Simulation summary

Q: What does HISS give for GaAl3P3Sb (Cm) (-3% uniaxial strain along [010])?
A: The lowest Γ-point phonon frequency excluding acoustic modes (imaginary reported as negative) is 69.41 1/cm.